formula & space group & method & nearest-neighbour B–B distance [Å] & closest Co–B contact distance [Å] & closest Y–B contact distance [Å] \\
\hline
Y2CoB6 & Pbam & r²SCAN & 1.70 & 2.31 & 2.57 \\